Calculations on Cl-for-O substitution in the TiN(001)/a-ZrO2/TiN(001) stack (excess O: 5.2 nm⁻²) (2.1 Å from the electrode's outer plane at interface 1, at a site bonded to 1 Ti + 2 Zr, 8.6×10¹³ per cm²) with LAK (remark: one site in one model; includes a wider rearrangement of the stack; not checked against measurements) yield a formation energy at the electrode's Fermi level (against Cl2 molecules and O2 molecules) of 3.22 eV.
Calculations on F_O in a stack of (001)-oriented m-HfO2 between (001)-oriented Ti3AlC electrodes (5.4 Å from the electrode's outer plane at interface 1, in the monoclinic HfO2, at a site bonded to 3 Hf, 7.5×10¹³ per cm²) with r²SCAN (remark: one site in one model; not checked against measurements) yield a formation energy at the electrode's Fermi level (against F2 molecules and O2 molecules) of 1.00 eV.
With HSE06, we obtain for the Al_Hf substitution in the TiN(001)/amorphous HfO2/TiN(001) sandwich (3.2 Å from the electrode's outer plane at interface 1, in the amorphous HfO2, at a site bonded to 1 N + 5 O, 8.6×10¹³ per cm²) (remark: one site in one model; the defect moves or rebonds away from this site; includes a wider rearrangement of the stack; a hybrid's energy for a metal is a doubtful reference; not checked against measurements) a formation energy at the electrode's Fermi level (against fcc Al and hcp Hf) of 1.10 eV.
With HSE06, we obtain for substitutional Nb_Hf in a Mo(110)/m-HfO2(010)/Mo(110) stack with 5.6 excess O atoms per nm² (10.5 Å from the electrode's outer plane at interface 2, in the monoclinic HfO2, at a site bonded to 7 O, 9.4×10¹³ per cm²) (remark: one site in one model; a hybrid's energy for a metal is a doubtful reference; not checked against measurements) a formation energy at the electrode's Fermi level (against bcc Nb and hcp Hf) of 3.32 eV.
With r²SCAN, we obtain for fluorine on the nitrogen site in an amorphous HfO2/amorphous SiO2 stack between TiN(001) electrodes with 1.7 excess oxygen atoms per nm² (in the electrode's outer plane at interface 1 (with the amorphous HfO2), at a site bonded to 5 Ti, 8.6×10¹³ per cm²) (remark: one site in one model; not checked against measurements) a formation energy at the electrode's Fermi level (against F2 molecules and N2 molecules) of -1.82 eV.